{"compound": "the gas-phase dissociative electron attachment e⁻ + Li(O2CH) → Li + O2CH⁻", "method": "CCSD(T)//ωB97X-D3(BJ)", "remark": "not checked against measurements", "thermochemical reaction threshold ΔE(0 K) [eV]": 1.89}
{"compound": "Al2La", "space_group": "Fd-3m", "system": "jump of one host Al atom into a neighboring Al vacancy, 2.88 Å jump with fractional vector 0, 0.25, 0.25", "method": "DFT (r2SCAN)", "remark": "not checked against measurements", "migration barrier [eV]": 0.93}
{"compound": "D022 Al3Hf", "system": "r2SCAN-relaxed structure", "method": "hybrid DFT (HSE06)", "ballistic-limit conductance per cross-sectional area, current crossing the (001) plane [×10¹⁵ S/m²]": 0.465, "ballistic-limit conductance per cross-sectional area, current crossing the (100) plane [×10¹⁵ S/m²]": 0.517, "ballistic-limit conductance per cross-sectional area, current crossing the (110) plane [×10¹⁵ S/m²]": 0.464, "ballistic-limit conductance per cross-sectional area, current crossing the (101) plane [×10¹⁵ S/m²]": 0.511, "ballistic-limit conductance per cross-sectional area, current crossing the (111) plane [×10¹⁵ S/m²]": 0.470}
{"compound": "HfO2/SiO2 on Si(110)", "system": "Si dangling bond (backed by three Si, a centre of the Pb family) near the interface, 0.9 Å into the Si from interface 1, the upper (110) face of Si against SiO2, Fermi level at the VBM of Si, against H2 molecules", "method": "HISS", "remark": "one site in one model; not checked against measurements", "defect formation energy from the H-passivated site, charge state +1 [eV]": 0.40, "defect formation energy from the H-passivated site, charge state 0 [eV]": 0.81, "defect formation energy from the H-passivated site, charge state -1 [eV]": 2.41}
{"compound": "[RuF2(OH)2(H2O)2] species in an aqueous medium", "system": "octahedral structure, 2S + 1 = 3", "method": "ωB97M-V/SMD//B3LYP-D4 with no outer waters", "IAO charge on Ru [e]": 1.74, "mean q_IAO per F ligand [e]": -0.61, "mean q_IAO per H₂O ligand [e]": 0.18, "average OH ligand charge (IAO) [e]": -0.44, "charge of the most positive hydrogen atom in the intrinsic atomic orbital basis [e]": 0.445, "N_α − N_β on Ru": 1.61}
{"compound": "cubic Li2AuGe", "space_group": "F-43m, #216", "system": "r2SCAN-relaxed structure", "method": "r2SCAN + SOC + Boltzmann transport with a constant mean free path", "remark": "the same calculation in r2SCAN missed its lab check", "Hall carrier concentration n_H at 295 K (from the magnitude of the mean R_H) [×10²² cm⁻³]": 2.91, "μ_H(295 K) per nm of mean free path [cm²/(V s)]": 1.90}
{"compound": "ZB GaAs", "system": "point defect K_Ga, 1×10²⁰ cm⁻³ defects in the -2 charge state, K displaced from the lattice site on relaxation, without phonon–carrier scattering", "method": "r2SCAN + T-matrix and Boltzmann transport", "remark": "this method missed its lab check on dopants that give free carriers; the defect's scattering is probably a little low; rough, as an atom is too loosely held to be harmonic", "mean defect-induced phonon scattering rate at 0.5 THz [ns⁻¹]": 0.31, "mean defect-induced phonon scattering rate at 1 THz [ns⁻¹]": 43, "mean defect-induced phonon scattering rate at 1.5 THz [ns⁻¹]": 63, "mean defect-induced phonon scattering rate at 2 THz [ns⁻¹]": 100, "mean defect-induced phonon scattering rate at 3 THz [ns⁻¹]": 77, "mean defect-induced phonon scattering rate at 4 THz [ns⁻¹]": 22}
{"compound": "antipolar orthorhombic Pbca HfO2 with a titanium cation fraction of 6.25%", "system": "0 GPa, Hf30Ti2O64 quasirandom supercell, single configuration", "method": "r2SCAN+rVV10", "remark": "not checked against measurements", "min(a_pc, b_pc, c_pc) [Å]": 4.972, "intermediate-length cell edge in the pseudocubic setting [Å]": 5.033, "longest edge of the pseudocubic cell [Å]": 5.204}